Q: What does LAK on r²SCAN geometries give for a Zn atom (bonded to 4 O; 3.32 Å from the defect) at an O vacancy (charge +2; the missing O was bonded to 2 In and 2 Zn; nearest metals Zn at 1.9 Å, Zn at 2.3 Å, In at 2.3 Å, In at 3.0 Å and Zn at 3.3 Å) in low-density amorphous structure of InGaZnO4 at 4.75 grams per cubic centimetre (remark: such values missed their lab check; a learned potential made the glass; the structure isn't a minimum in HSE06; includes a lasting rearrangement of the glass)?
A: The ⁶⁷Zn C_Q is 47.7 MHz.

Q: What does LAK on r²SCAN geometries give for a Zn atom (bonded to 4 O; to 5 O without the defect; 3.90 Å from the defect) at an O vacancy holding two H (charge +2; as one H on metal and a hydroxyl; the missing O was bonded to 1 In and 3 Zn; nearest metals Zn at 1.9 Å, Zn at 1.9 Å, In at 2.4 Å, Zn at 2.5 Å and Zn at 3.0 Å) in amorphous In-Zn oxide (In:Zn = 1:3) (remark: such values missed their lab check; a learned potential made the glass; the sign means little, as η is near 1)?
A: The ⁶⁷Zn C_Q is 18.4 MHz.